Computed values

* Al3O3N (amorphous), reaction Al-O + NH3 → Al-NH2 + H-O of one molecule with one Al-O bond, at one 1.77 Å bond picked as typical, with the attacked Al bonded to 3 O and 1 N, and the leaving O to 3 Al at angles of 112° and 114° to the bond, before the molecule comes: r²SCAN+rVV10 (remark: a learned potential made the glass) net Bader charge of the aluminum atom under attack 2.46 e, partial charge (Bader) on the leaving O -1.67 e
* Al2SiO5 (amorphous), reaction Al-O + HBr → Al-Br + H-O of one molecule with one Al-O bond, at one 1.91 Å bond picked as typical, with the attacked Al bonded to 6 O, and the leaving O to 3 Al at angles of 95° and 164° to the bond, before the molecule comes: r²SCAN+rVV10 (remark: a learned potential made the glass) net Bader charge of the aluminum atom under attack 2.53 e, partial charge (Bader) on the leaving O -1.64 e
* AlN (amorphous), reaction Al-N + H2S → Al-SH + H-N of one molecule with one Al-N bond, at one 1.9 Å bond picked as typical, with the attacked Al bonded to 4 N, and the leaving N to 4 Al at angles of 112°, 116° and 121° to the bond, in the product: r²SCAN+rVV10 (remark: a learned potential made the glass; other bonds change too; the molecule falls apart with no barrier; the attacked bond doesn't fully break) net Bader charge of the aluminum atom under attack 2.43 e, partial charge (Bader) on the leaving N -2.02 e, atoms-in-molecules (AIM) net charge of the molecule's sulfur -0.78 e, QTAIM charge of the transferred H atom 0.37 e